First-principles data

Ti3Ta2NbGeSi2 (Amm2, no. 38)
functional: LDA (VWN)
remark: doubtful: it includes the strain energy of another functional's geometry
alloy formation enthalpy from the P-62m parent compounds Ti3Nb3GeSi2 and Ti3Ta3GeSi2: -0.233 meV atom⁻¹